Computed values

| Formula | Symmetry | Case | Theory | Remark | Result |
|---|---|---|---|---|---|
| wurtzite ZnO | P63mc, hexagonal | Zn vacancy (V(Zn)), charge +1, spin 3/2, about C3v symmetry, nucleus: O with 4 Zn at 1.95 to 1.98 Å, 3.04 Å from the atom with the most spin, mean of 6 alike | PBEsol on HSE06 geometries | - | ¹⁷O isotropic hyperfine coupling constant -0.17 MHz; electron–nuclear dipolar coupling constant T for ¹⁷O (A∥ = A_iso + 2T) -1.87 MHz; e²qQ/h for ¹⁷O -0.48 MHz; Voronoi spin population of the atom 0.042 electrons |
| 4H-SiC | - | O–H complex (O(C)–H(i)), 4H polytype, charge 0, spin 1/2, on the quasi-cubic site of C, about C1 symmetry, nucleus: O with 2 Si at 1.64 to 1.65 Å, part of the defect, 2.61 Å from the atom with the most spin | PBEsol on HSE06 geometries | this charge is never the stable one | ¹⁷O isotropic hyperfine coupling constant -13.2 MHz; electron–nuclear dipolar coupling constant T for ¹⁷O (A∥ = A_iso + 2T) -5.98 MHz; e²qQ/h for ¹⁷O -5.31 MHz; Voronoi spin population of the atom 0.049 electrons |
| α-quartz SiO2 | - | Mg–N complex (Mg(Si)–N(O)), charge 0, spin 1/2, about C1 symmetry, nucleus: O with 1 N at 1.34 Å and 1 Si at 1.71 Å, 1.34 Å from the atom with the most spin | DD-PBE0 on HSE06 geometries | - | ¹⁷O isotropic hyperfine coupling constant -34.4 MHz; electron–nuclear dipolar coupling constant T for ¹⁷O (A∥ = A_iso + 2T) -36.1 MHz; e²qQ/h for ¹⁷O -13.0 MHz; Voronoi spin population of the atom 0.187 electrons |
| sapphire (Al2O3) | - | O self-interstitial (O(i)), charge +2, spin 1, about C1 symmetry, nucleus: O with 4 Al at 1.91 to 2.18 Å and 1 O at 2.11 Å, 2.11 Å from the atom with the most spin | PBEsol on HSE06 geometries | a lower, rearranged state exists; the ground state is unsure | ¹⁷O isotropic hyperfine coupling constant -14.1 MHz; electron–nuclear dipolar coupling constant T for ¹⁷O (A∥ = A_iso + 2T) -36.1 MHz; e²qQ/h for ¹⁷O -5.40 MHz; Voronoi spin population of the atom 0.446 electrons |
| anatase TiO2 | I41/amd | Fe on Ti's site, charge +2, spin 2, about Cs symmetry, nucleus: O with 1 Fe at 1.78 Å and 2 Ti at 2.03 to 2.06 Å, 1.78 Å from the atom with the most spin | HSE06 hybrid DFT | a lower, rearranged state exists | ¹⁷O isotropic hyperfine coupling constant -2.18 MHz; electron–nuclear dipolar coupling constant T for ¹⁷O (A∥ = A_iso + 2T) 6.47 MHz; e²qQ/h for ¹⁷O -7.36 MHz; nuclear quadrupole coupling asymmetry η 0.23; Voronoi spin population of the atom 0.030 electrons; local s-channel spin population (PAW-sphere projection) 0.001 electrons |
| monoclinic HfO2 | P21/c | interstitial H next to interstitial H, charge -1, spin 1/2, about Ci symmetry, nucleus: O with 4 Hf at 2.13 to 2.28 Å, 2.73 Å from the atom with the most spin, mean of 2 alike | r²SCAN on HSE06 geometries | this charge is never the stable one; in a test radical the isotropic part was over 25% off the all-electron value | ¹⁷O isotropic hyperfine coupling constant -5.72 MHz; electron–nuclear dipolar coupling constant T for ¹⁷O (A∥ = A_iso + 2T) -2.84 MHz |
| InGaZnO4 | P2/m, monoclinic | In vacancy (V(In)), Ga and Zn ordered in rows, charge -2, spin 1/2, on the In site with 6 O at a mean 2.19 Å, about Cs symmetry, nucleus: O with 1 Zn at 2.02 Å and 2 In at 2.23 Å, with the most spin | PBEsol on HSE06 geometries | - | ¹⁷O isotropic hyperfine coupling constant -19.3 MHz; electron–nuclear dipolar coupling constant T for ¹⁷O (A∥ = A_iso + 2T) -77.1 MHz; e²qQ/h for ¹⁷O -6.91 MHz; Voronoi spin population of the atom 0.544 electrons |
| monoclinic ZrO2 | P21/c | Mg on Zr's site, charge -1, spin 1/2, about C1 symmetry, nucleus: O with 2 Zr at 1.99 to 2.02 Å and 1 Mg at 2.14 Å, 2.76 Å from the atom with the most spin | DD-PBE0 on HSE06 geometries | this charge is never the stable one | ¹⁷O isotropic hyperfine coupling constant -3.54 MHz; electron–nuclear dipolar coupling constant T for ¹⁷O (A∥ = A_iso + 2T) -4.63 MHz; e²qQ/h for ¹⁷O 1.10 MHz; Voronoi spin population of the atom 0.025 electrons |
| HfZrO4 | Pc, monoclinic | Al–vacancy complex (Al(Zr)–V(O)), polar orthorhombic phase, Hf and Zr in alternate (001) planes, charge +2, spin 1/2, on the O site with 2 Hf and 2 Zr at a mean 2.19 Å, about C1 symmetry, nucleus: O with 1 Al at 1.98 Å, 1 Zr at 2.04 Å and 1 Hf at 2.14 Å, 2.41 Å from the atom with the most spin | r²SCAN on HSE06 geometries | in a test radical the isotropic part was over 25% off the all-electron value | ¹⁷O isotropic hyperfine coupling constant -39.9 MHz; electron–nuclear dipolar coupling constant T for ¹⁷O (A∥ = A_iso + 2T) -29.0 MHz |
| α-quartz GeO2 | - | B replacing Ge (B(Ge)), charge 0, spin 1/2, about C1 symmetry, nucleus: O with 2 Ge at 1.74 to 1.75 Å, 2.89 Å from the atom with the most spin | r²SCAN on HSE06 geometries | in a test radical the isotropic part was over 25% off the all-electron value | ¹⁷O isotropic hyperfine coupling constant -9.33 MHz; electron–nuclear dipolar coupling constant T for ¹⁷O (A∥ = A_iso + 2T) -3.27 MHz |
| C-type Y2O3 | - | oxygen divacancy (V(O)–V(O)), charge +1, spin 1/2, about C2 symmetry, nucleus: O with 4 Y at 2.24 to 2.32 Å, 4.5 Å from the atom with the most spin, mean of 2 alike | PBEsol on HSE06 geometries | - | ¹⁷O isotropic hyperfine coupling constant -5.20 MHz; electron–nuclear dipolar coupling constant T for ¹⁷O (A∥ = A_iso + 2T) -1.47 MHz; e²qQ/h for ¹⁷O -0.59 MHz; Voronoi spin population of the atom 0.024 electrons |
| beta-Ga2O3 | - | Al–O complex (Al(Ga)–O(i)), charge -1, spin 1/2, on the Ga site with 6 O at a mean 2.00 Å, about C1 symmetry, nucleus: O with 2 Ga at 1.99 to 2.00 Å and 2 O at 2.12 to 2.13 Å, part of the defect and with the most spin | r²SCAN on HSE06 geometries | this charge is never the stable one; in a test radical the isotropic part was over 25% off the all-electron value | ¹⁷O isotropic hyperfine coupling constant -86.9 MHz; electron–nuclear dipolar coupling constant T for ¹⁷O (A∥ = A_iso + 2T) -111 MHz |
| A-type La2O3 | - | H–H complex (H(i)–H(i)), charge -1, spin 1/2, about C2 symmetry, nucleus: O with 4 La at 2.36 to 2.45 Å and 1 H at 2.46 Å, 2.46 Å from the atom with the most spin, mean of 2 alike | HSE06 hybrid DFT | this charge is never the stable one | ¹⁷O isotropic hyperfine coupling constant -12.1 MHz; electron–nuclear dipolar coupling constant T for ¹⁷O (A∥ = A_iso + 2T) -9.63 MHz; e²qQ/h for ¹⁷O -0.55 MHz; nuclear quadrupole coupling asymmetry η 0.55; Voronoi spin population of the atom 0.053 electrons; local s-channel spin population (PAW-sphere projection) 0.002 electrons |